{"compound": "MnCuGa", "space_group": "Imma", "method": "r²SCAN", "volume per atom [Å³/atom]": 14}
{"compound": "Mn2Ga3", "space_group": "No. 83", "method": "r²SCAN", "volume per atom [Å³/atom]": 14}